Computed values

* MgIn2SnP4 (space group I-42m, #121): G₀W₀@r2SCAN (with r2SCAN's spin-orbit coupling added) calculated G0W0+SOC direct band gap 1.87 eV, calculated G₀W₀+SOC gap difference E_g(direct) − E_g(fundamental) 0.00 eV
* Rb2Pd (space group Fm-3m, #225): G₀W₀@r2SCAN (with r2SCAN's spin-orbit coupling added) calculated G0W0+SOC direct band gap 1.86 eV, calculated G₀W₀+SOC gap difference E_g(direct) − E_g(fundamental) 0.16 eV
* ZnBe2Te3 (space group Imm2, #44): G₀W₀@r2SCAN (with r2SCAN's spin-orbit coupling added) calculated G0W0+SOC direct band gap 3.33 eV, calculated G₀W₀+SOC gap difference E_g(direct) − E_g(fundamental) 0.47 eV
* ZnAlBiTe (space group R3m, #160): G₀W₀@r2SCAN (with r2SCAN's spin-orbit coupling added) calculated G0W0+SOC direct band gap 0.69 eV, calculated G₀W₀+SOC gap difference E_g(direct) − E_g(fundamental) 0.00 eV
* ordered LiTa0.5Nb0.5O3 (space group R3, #146): G₀W₀@r2SCAN (with r2SCAN's spin-orbit coupling added) calculated G0W0+SOC direct band gap 5.57 eV, calculated G₀W₀+SOC gap difference E_g(direct) − E_g(fundamental) 0.07 eV
* MgMo2O7 (magnesium dimolybdate) (space group P21/c, #14): G₀W₀@r2SCAN (with r2SCAN's spin-orbit coupling added) calculated G0W0+SOC direct band gap 6.68 eV, calculated G₀W₀+SOC gap difference E_g(direct) − E_g(fundamental) 0.00 eV
* MoO2F2 (molybdenum difluoride dioxide) (space group R3c, #161): G₀W₀@r2SCAN (with r2SCAN's spin-orbit coupling added) calculated G0W0+SOC direct band gap 6.05 eV, calculated G₀W₀+SOC gap difference E_g(direct) − E_g(fundamental) 0.00 eV
* BePt3S4 (space group P42/mmc, #131): G₀W₀@r2SCAN (with r2SCAN's spin-orbit coupling added) calculated G0W0+SOC direct band gap 1.80 eV, calculated G₀W₀+SOC gap difference E_g(direct) − E_g(fundamental) 0.00 eV